Computed values

[one-shot HSE06 on r2SCAN+rVV10 orbitals and geometries] freestanding HfO2 membrane with (010) faces and 6 cation layers, derived from the antipolar orthorhombic Pbca polymorph, Miller indices referred to a 10.0 × 5.2 × 5.0 Å cell, NH substituted for O, 2 per 50 Å² surface cell on each side (remark: not checked against measurements): surface energy per unit area (mean of both faces, relative to the crystal and free NH3 and H2O at 0 K) = 2.28 J m⁻², formation energy relative to bulk monoclinic P21/c and gas-phase NH3 and H2O at 0 K = 653.8 meV per cation, relative energy of the parent bulk polymorph, referenced to bulk monoclinic P21/c = 56.9 meV per cation
[r2SCAN on r2SCAN+rVV10 geometries] free-standing (110) slab of nonpolar orthorhombic (Pbcn) Hf0.5Zr0.5O2 with 4 cation layers, indices based on a 5.0 × 5.7 × 5.2 Å unit cell, layered Hf/Zr ordering, 3 adsorbed H2O per face, 39 Å² surface cell (remark: the same calculation in r2SCAN+rVV10 missed its lab check; it may have no barrier to the lower form; only metastable): surface energy per unit area (mean of both faces, relative to the crystal and free H2O at 0 K) = -0.30 J m⁻², ΔE_ads per H2O vs. the bare slab (exothermic if negative) = -1.511 eV
[r2SCAN+rVV10 on rescaled PBEsol geometries] cubic Ni (701) in #225, unreconstructed (100) vicinal (remark: not checked against measurements): surface energy per unit area = 2.96 J m⁻² [lab value: Ni (Fm-3m): mean surface energy 1.9 J/m²]
[HSE06 on r2SCAN+rVV10 geometries] unsupported (110) nanosheet comprising 6 cationic layers of t-ZrO2 (P42/nmc), hkl in the 3.6 × 3.6 × 5.2 Å cell setting, 1 HCl/26 Å² adsorbed on each face (remark: not checked against measurements; it may have no barrier to the lower form; only metastable): surface energy per unit area (mean of both faces, relative to the crystal and free HCl at 0 K) = 0.81 J m⁻², formation energy relative to monoclinic P21/c bulk and gas-phase HCl at 0 K = 317.6 meV per cation